Calculations on NbO₈Ti₂V (#21) with r2SCAN yield a density of 4.296 g/cm³, a mean distance to the nearest neighbour of 1.952 Å, a lattice constant a of 5.422 Å, a lattice constant b of 9.667 Å, a lattice constant c of 5.422 Å and a mean distance from the V site to its 6 nearest neighbours of 1.989 Å.